Simulation summary

Q: What does rev-vdW-DF2 give for orthorhombic La2Pd2Si (Immm, No. 71)?
A: The theoretical band gap is 0.00 eV.

Q: What does DFT (LDA) give for trigonal TiTa3Nb2C3 (P3m1, No. 156)?
A: The formation energy is -0.62 eV per atom.

Q: What does PBEsol+DMFT give for Cu2OSe (I-42d)?
A: The largest lasting moment of a d shell in the paramagnet is 0.013 μB, the largest instantaneous moment of a d shell is 0.401 μB and the mass enhancement of the quasiparticles is 1.007.

Q: What does PET-OMAD-S (machine-learned potential) give for B1 MgSe (at a pressure of 3 GPa)?
A: The volume is 19.4 Å³ per atom.

Task: estimate the DFT-HSE06 result for monoclinic Cu2HgGeTe2SSe (Cm, No. 8) (uniaxial strain ∥ [001]: -1.2%) (remark: doubtful).
Answer: theoretical band gap 0.51 eV

Task: estimate the DFT-r2SCAN result for tetragonal BaSb2O6 (P4/mmm, No. 123) ((001) in-plane biaxial strain of +2%).
Answer: lowest optical phonon at the zone centre (negative if imaginary) 118.3 cm⁻¹

Task: estimate the DFT-r2SCAN result for orthorhombic Sc2Ni2Si (Immm, No. 71).
Answer: phonon-limited resistivity at 300 K 30.1 μΩ cm

Task: estimate the DFT-HSE06 result for monoclinic ordered K1.5Rb0.5AgBi (Pm, No. 6).
Answer: mean distance from the K site to its 15 nearest neighbours 4.026 Å